gas-phase reaction Hf(CH3O)3Cp + Si(NH2)4 → Hf(NHSi(NH2)3)(CH3O)3 + CpH, second reactant: a molecular model of an amino group; surface modeled: silicon nitride / transition-state theory with Eckart tunneling on PBE0-D3(BJ)//ωB97X-D3(BJ) (remark: not checked against measurements; another of the model's groups binds in the highest saddle, which may lie too low) / log₁₀ of the rate coefficient in cm³ molecule⁻¹ s⁻¹ at 100 °C in the high-pressure limit -22.5 / log₁₀ of the rate coefficient in cm³ molecule⁻¹ s⁻¹ at 200 °C in the high-pressure limit -21.2 / log₁₀ of the rate coefficient in cm³ molecule⁻¹ s⁻¹ at 300 °C in the high-pressure limit -20.3 / log₁₀ of the rate coefficient in cm³ molecule⁻¹ s⁻¹ at 400 °C in the high-pressure limit -19.6